Computed values

Q: What does MACE-MPA-0 (machine-learned potential) give for YAlN2 (space group P4/mmm, no. 123) (remark: without LO-TO splitting)?
A: The highest phonon wavenumber at q = 0 (without LO–TO splitting) is 568 cm^-1.